- LaMo₂B₆ (space group Immm, orthorhombic): r2SCAN meta-GGA volume per atom 11 Å3/atom
- SrAgSBr (space group R-3m, rhombohedral): r2SCAN+rVV10 volume per atom 27 Å3/atom
- BaCd₂CoF₈ (space group P2/m, monoclinic): r2SCAN+U volume per atom 15 Å3/atom
- WRh₂Zn (space group P4/mmm, tetragonal): r2SCAN meta-GGA volume per atom 14 Å3/atom
- YAlSe3 (space group Pm): r2SCAN+rVV10 volume per atom 31 Å3/atom
- MnTi4Te8 (space group R-3m): r2SCAN+rVV10 volume per atom 27 Å3/atom
- HfTi2 (space group P6/mmm): r2SCAN meta-GGA volume per atom 19 Å3/atom
- BaAgCdCl₆ (space group C2, monoclinic): r2SCAN+rVV10 volume per atom 29 Å3/atom